First-principles data

When C diffusion along the Σ3(111)[11̄0] symmetric tilt GB in bcc W is calculated with PBEsol (remark: the same calculation in r2SCAN missed its lab check), the segregation energy relative to the most stable site in bulk W (negative = favourable) is -3.12 eV.